We ran r²SCAN on a neutral Rh vacancy (next to 3 Cu and 9 Rh) in Rh3Cu (space group P-6m2) (36-atom cell) (remark: doubtful: the average over energy may be far from the value at the Fermi level itself, and can even change the other way) and found that its density of states N(E) averaged over approximately E_F ± 0.4 eV is 1.417 states/eV per atom. We ran r2SCAN+D3(BJ) on Sn4AuRb3(001) (space group Pmmn) (13.1 Å thick layer) and found that its E_vac − E_CBM is 3.00 eV. When the (100) surface of K2NaNbSe4 (space group I-42m) (15.9 Å film) is calculated with TPSS (remark: doubtful: the cells may differ in a second way, such as a distortion that only some of them made, so their differences needn't come from the stated change), the E_vac − E_CBM is 3.91 eV. We ran HSE on Rh3Sr2Sb4(001) (space group Fmmm) (6.6 Å thick layer) and found that its E_vac − E_F is 3.73 eV. When neutral carbon at an interstitial site (C_i) in Ni2CoSb (space group P4/mmm) (supercell of 32 atoms) is calculated with DFT-LDA, the density of states N(E) averaged over approximately E_F ± 0.4 eV is 0.821 states/eV per atom. We ran HSE on the (010) surface of LiMgCl2Br (space group P21/m) (5.6 Å film) and found that its E_vac − E_CBM is 2.17 eV. When Au2Tm(001) (space group I4/mmm) (9.0 Å thick layer) is calculated with TASK, the E_vac − E_F is 3.94 eV. We ran HSE on Al3Ga2PAs4 (space group Imm2) and found that its enthalpy of formation is -0.57 eV/atom. When a neutral chlorine-site vacancy (V_Cl) (site 1 of 3) in GdBaCl5 (space group C2/c) (supercell of 28 atoms) is calculated with GGA-PBEsol, the maximum change in position of a host atom is 0.357 Å. We ran HSEsol on selenium at the chlorine position (Se_Cl) (3-fold site) in W2K4OCl10 (space group Fmmm) (sublattice concentration 1/20) (remark: doubtful: the cells may differ in a second way, such as a distortion that only some of them made, so their differences needn't come from the stated change) and found that its density of states N(E) averaged over approximately E_F ± 0.4 eV is 0.256 states/eV per atom. We ran r2SCAN+D3(BJ) on a neutral selenium-site vacancy (V_Se) in PtZrSe2Te2 (space group P-3m1) (supercell of 24 atoms) and found that its density of states N(E) averaged over approximately E_F ± 0.4 eV is 0.373 states/eV per atom. When Zr2NiPdBi2 (space group Pmm2) is calculated with r2SCAN+D3(BJ), the volume per atom is 23.0 Å³/atom. We ran r²SCAN on ScPtZn (space group P-62m) and found that its elastic constant C33 is 135.0 GPa, its elastic constant C44 is 39.28 GPa, its ν_VRH is 0.395, its aggregate compressional wave velocity V_P is 4.139 km s⁻¹, its v_t (polycrystal) is 1.723 km s⁻¹ and its Debye characteristic temperature from elastic data is 224.5 K. We ran HSE on HgTl2SiSe4(100) (space group I-42m) (11.9 Å thick layer) and found that its calculated band gap E_g is 1.57 eV. When sodium at the tantalum position (Na_Ta) (6-fold site) in TaN (space group P-62m) (sublattice concentration 1/18) is calculated with r²SCAN, the ΔE_sub is 2.78 eV. When Zn2AgLiPd2Ba2 (space group Pm) is calculated with DFT-LDA, the density of states N(E) averaged over approximately E_F ± 0.4 eV is 0.478 states/eV per atom. We ran GGA-PBEsol on gallium at the copper position (Ga_Cu) (site 1 of 2) in SnZnCu2S4 (space group I-4) (sublattice concentration 1/10) and found that its ΔE_sub is 0.82 eV. When RbK2Cs3S6 (space group Imm2) is calculated with PBEsol+D3(BJ), the volume per atom is 34.8 Å³/atom. We ran r2SCAN+D3(BJ)-ATM+SOC on gold at the zinc position (Au_Zn) in Zn4Pd4Ba3 (space group I-42m) (sublattice concentration 1/12) (remark: doubtful: it includes the strain energy of another functional's geometry) and found that its ΔE_sub is -0.34 eV. We ran HSE on CaAu2In (space group P63/mmc) and found that its calculated band gap E_g is 0.00 eV. We ran HISS on a neutral palladium-site vacancy (V_Pd) in ZnPd6La2 (space group P-3m1) (supercell of 27 atoms) and found that its density of states N(E) averaged over approximately E_F ± 0.4 eV is 0.201 states/eV per atom. When Al2Pt4YMg(11-20) (space group R-3m) (10.7 Å thick layer) is calculated with r²SCAN, the mean nearest-neighbor separation is 2.591 Å, the extent of the slab's atomic coordinates along the surface normal is 9.342 Å and the shortest interatomic distance is 2.483 Å. When NiBaO3 (space group P63mc) is calculated with DD-r2SCANH, the calculated largest eigenvalue gap in the neighborhood of the Fermi level is 3.550 eV and the calculated energy separation between the highest filled and lowest empty states is 3.550 eV. When platinum at the rhodium position (Pt_Rh) in Al2Ni8RhNb (space group P4/mmm) (sublattice concentration 1/4) is calculated with r²SCAN, the density of states N(E) averaged over approximately E_F ± 0.4 eV is 0.804 states/eV per atom. When copper at the nickel position (Cu_Ni) in NiFe2Mn (space group P4mm) (sublattice concentration 1/9) is calculated with BEEF-vdW (remark: doubtful: it includes the strain energy of another functional's geometry), the ΔE_sub is 0.14 eV. We ran PET-OMat-S (machine-learned potential) on AlScGe(100) (space group Cmcm) (7.9 Å thick layer) and found that its E_surf is 1.16 J m⁻². We ran r²SCAN on the (110) surface of CoNiZn2 (space group Fm-3m) (6.0 Å film) and found that its density of states N(E) averaged over approximately E_F ± 0.2 eV is 0.501 states/eV per atom, its spin polarisation in the vicinity of the Fermi level is -12.88 % and its maximum site-projected spin moment is 1.653 μB. When SnIn9Mg2 (space group P4/mmm) is calculated with r²SCAN, the a is 4.537 Å and the unit-cell parameter c is 14.61 Å. When copper at the manganese position (Cu_Mn) in AlCo2Mn (space group Fm-3m) (sublattice concentration 1/8) is calculated with GGA-PBEsol, the density of states N(E) averaged over approximately E_F ± 0.4 eV is 0.730 states/eV per atom, the spin polarisation in the vicinity of the Fermi level is 40.98 %, the cell spin magnetic moment is 30.36 μB and the maximum site-projected spin moment is 2.681 μB. We ran DFT-LDA on AlMo2Ti3(101) (space group P4/mmm) (12.1 Å thick layer) and found that its E_vac − E_F is 3.74 eV. When Co substituting for Cr in Cr (space group Im-3m) (3.12% Co) is calculated with GGA-PBEsol, the a is 2.816 Å, the average distance from the impurity site to the 8 nearest atoms is 2.458 Å and the ΔV_atom/V_atom is 0.105 %. We ran GGA-PBEsol on Pd5V(010) (space group Cmmm) (22.8 Å thick layer) and found that its calculated band gap E_g is 0.00 eV.